compound, space group, case, theory, result
orthorhombic ScO, Pmmn, -, r2SCAN meta-GGA, "λ⟨ω²⟩ (r2SCAN, with any SOC correction) 330 meV²; logarithmic average phonon frequency ω_log in r2SCAN, including any spin-orbit correction 33.1 meV"
orthorhombic Nb2BN, Cmcm, -, r2SCAN meta-GGA, "ρ_ph(300 K) along the best-conducting direction (r2SCAN) 16.48 μΩ·cm; r2SCAN electrical resistivity anisotropy ratio (max/min) 2.43; phonon-limited resistivity at 77 K from the Ziman formula (r2SCAN) 3.14 μΩ·cm; r2SCAN relative temperature coefficient of the electron-phonon resistivity, d(ln ρ)/dT, at 300 K 0.397 % per K; r2SCAN Drude scattering time τ at 300 K 8.8 fs; plasma energy ħω_p (r2SCAN) 4.78 eV"
Ta3Si, P42/n, -, r2SCAN meta-GGA, "ω_p,min over all directions 1.56 eV; intraband plasma frequency maximised over crystal directions 1.77 eV; plasma frequency along the a axis 1.56 eV; ħω_p,b 1.56 eV; c-axis plasma energy ħω_p 1.77 eV; root-mean-square band velocity at E_F 1.91 10⁵ m/s"
monoclinic ScSb3Te6, P21/m, -, HSE06+D3, computed smallest valence-to-conduction band separation at the same k-point 0.63 eV; mass per unit volume 6.57 g/cm³
ThUC2, R-3m, (10-14) surface, r2SCAN meta-GGA, surface energy σ 1.1 J m⁻²
Ag2HgGeS4, I-42m, -, r2SCAN meta-GGA, "EPC constant λ at a p-type doping level of 0.1 holes/atom (r2SCAN) 0.48; r2SCAN ω_ln for hole doping of 0.1 per atom 8.4 meV; superconducting critical temperature T_c at a hole doping of 0.1 per atom (anisotropic theory, r2SCAN) 0.9 K; r2SCAN-calculated critical temperature for superconductivity at a hole doping level of 0.1 per atom 0.8 K"
Pd3Te2, Cmcm, -, r2SCAN meta-GGA, formation energy -0.3 eV per atom
Co, Fm-3m, "double counting: fixed, bands: r2scan, kelvin: 600", r2SCAN+DMFT at 600 K with a fixed double counting, relative change in resistivity for a tenfold reduction in the assumed scattering rate 59 %
rhombohedral Ir3Te8, R-3, -, r2SCAN meta-GGA, minimum plasma energy over polarizations 1.49 eV; intermediate-to-maximum principal plasma frequency ratio 1; planar-surface α_s 55 %; visible light transmission (VLT) at 200 nm film thickness 0.00 %; plasmonic FOM (−Re ε/Im ε) at 555 nm 0.00; reflectivity at 555 nm 47 %
ferroelectric LiNbO3, -, -, HSE06 hybrid DFT, magnetization M 0.0 Bohr magnetons per atom
tetragonal Ti5Te4, I4/m, (110) slab, r2SCAN+rVV10, work function φ 4.0 eV
monoclinic TiGeSi, C2/c, -, r2SCAN meta-GGA, "λ⟨ω²⟩ (r2SCAN, with any SOC correction) 261 meV²; logarithmic average phonon frequency ω_log in r2SCAN, including any spin-orbit correction 24.8 meV"
MgHgSe2, I-42d, temperature: 300, r2SCAN+rVV10, "r2SCAN-BTE phonon thermal conductivity at 300 K, maximised over all directions 0.72 W/(m K); isotopically pure average lattice thermal conductivity at 300 K (r2SCAN, BTE) 0.65 W/(m K); Γ_4ph/Γ_total of heat-carrying phonons at 300 K (r2SCAN, BTE) 38.0 %; phonon MFP at 50% of cumulative κ_L at 300 K from the Boltzmann transport equation with r2SCAN 8.6 nm; κ_L along a at 300 K (BTE, r2SCAN) 0.60 W/(m K); lattice contribution to the thermal conductivity along b at 300 K (Boltzmann transport, r2SCAN meta-GGA) 0.60 W/(m K)"
rhombohedral CdGaSbTe, R3m, -, HSE06+D3, computed band-gap energy 0.9 eV
hexagonal LiHg3, P63/mmc, -, r2SCAN meta-GGA, mass per unit volume 11.76 g/cm³; energy relative to competing phases 7 meV atom⁻¹; cohesive energy E_c 0.95 eV per atom; D(E_F) 0.27 per eV per atom
orthorhombic MnInSiO5, Pnnm, -, "PBEsol+DMFT at 600 K with no U on the anions, paramagnetic, at long wavelengths", long-wavelength index of refraction from dynamical mean-field theory 1.877